DFT results

Formula  Symmetry  Case  Theory  Remark  Formation energy from the elements [eV/atom]
Cd2SeTe  P3m1  -  r²SCAN  doubtful: it includes the strain energy of another functional's geometry  -0.63
rhombohedral AlGaCO  #160  periodic 2/2 multilayer  MACE-MPA-0 (machine-learned potential)  -  -0.86
TaNbAsP  Cm  1 + 1 superlattice  DFT-LDA  doubtful: it includes the strain energy of another functional's geometry  -0.86
SnS2  -  sheet  revPBE+D3  -  -0.43